First-principles data

LuCeSn6 (space group P4/mmm) by PBE => ΔE_f -0.43 eV per atom
Ta2CrC3 (space group P-3m1) by WC (remark: doubtful: it includes the strain energy of another functional's geometry) => ΔE_f -0.39 eV per atom